- V2N in P-31m, Bi migration by the vacancy mechanism, on V's site, paired with a vacancy of V: RPBE on r2SCAN geometries (remark: not checked against measurements; activation energies built on it missed their lab check) migration barrier within the (001) plane 3.53 eV, upper bound on the 3D migration barrier 3.76 eV, energy of the highest solute–vacancy exchange transition state above the lowest-energy solute–vacancy pair 2.81 eV